Compound; Symmetry; System; Theory; Remark; Result
Pb3Th5O4; P4/mmm; -; r2SCAN; -; E_f -2.30 eV/atom
La2Ge3Te5Se5; Pmn2_1, #31; wavelength: 633, thickness: 10; r²SCAN, for the best-conducting or the mean polarisation; above a zero of ε1 at 2.16 eV that is too damped to count; energy of the first plasmon for the polarisation of highest conductivity or averaged over polarisations 16.50 eV